Computed values

compound  system  method  remark  phonon thermal conductivity at 200 K [W/m·K]  phonon thermal conductivity at 400 K [W/m·K]  phonon thermal conductivity at 600 K [W/m·K]
4H-silicon carbide  Te_C, 4H structure, k site of the C sublattice, charge state 0, n_def = 1e20 cm⁻³, isotropic average  HSE06 (partly with r2SCAN force constants) + T-matrix and Boltzmann transport  the same calculation in r2SCAN missed its lab check; from a small supercell, whose images affect the defect strongly  202  111  81.4